Computed values

## N vacancy near the h-BN/monolayer WSe$_2$ interface, 1.9 Å into the h-BN from interface 1, total charge +1, reaction: the N vacancy + H2 → 2 H on its cations
HISS + transition-state theory with a kT/h prefactor results
remark: one path at one site in one model; an end point may not be fully relaxed; may include a change elsewhere in the stack; not checked against measurements
common logarithm of the forward rate coefficient in s⁻¹, with zero-point correction, at 125 °C: 10.2
common logarithm of the forward rate coefficient in s⁻¹, with zero-point correction, at 400 °C: 11.6
common logarithm of the zero-point-corrected back-reaction rate in s⁻¹ at 125 °C: -14.5
common logarithm of the zero-point-corrected back-reaction rate in s⁻¹ at 400 °C: -3.1

## Si(100)-p(2×2) + 13.5 H/nm², adsorbed on the bare buckled-dimer surface, removal of one surface atom as SiH4(g), cell area 1.18 nm²
rev-vdW-DF2//r2SCAN+rVV10 results
remark: not checked against measurements; a rebuilt layer, which a real surface needn't reach; an upper bound
energy of removal at the most favourable site found, using surface ligands where any are needed: 0.19 eV

## In-site-doped In$_2$O$_3$ (Ia-3) with [Ge]/([Ge] + [In]) = 3.12% (9.5×10²⁰ cm⁻³), neutral dopant in a periodic supercell, site coordinated by 6 O, undoped r2SCAN lattice parameters, site symmetry -3, without SOC
LAK on r2SCAN geometries results
remark: the same calculation in HSE06 missed its lab check; another form is close in energy, and other methods may prefer it
Burstein–Moss shift ΔE$_{BM}$ (undoped host, rigid bands, same electron concentration): 1.184 eV
rigid-band conductivity effective mass of the pure host at the same free-electron density: 0.392 m_0
unscreened plasma energy E$_p$ for an equal density of conduction electrons in the frozen band structure of the undoped crystal: 1.83 eV

## antiperovskite Sc$_3$InN, r²SCAN geometry
HSE06 + Boltzmann transport with a constant mean free path results
remark: not checked against measurements
transverse orbital magnetoresistance Δρ/ρ at Bλ = 100 T nm (averaged over three axes): 0.14 %
transverse orbital magnetoresistance Δρ/ρ at Bλ = 1000 T nm (averaged over three axes): 8.9 %
longitudinal orbital magnetoresistance Δρ/ρ at Bℓ = 100 T nm, averaged over three axes: 0.019 %
longitudinal orbital magnetoresistance Δρ/ρ at Bℓ = 1000 T nm, averaged over three axes: 0.76 %